Simulation summary

Crystal, Method, Remark, ΔrE for separately adsorbed species [eV]
the reaction CF3C(O)CC(CF3)O* → CC(CF3)O* + CF3CO* on Ru(0001), RPBE//rev-vdW-DF2, not checked against measurements, -0.22
NH₃* + I* -> NH₂* + HI* on Mo (110), RPBE//rev-vdW-DF2, not checked against measurements, 1.72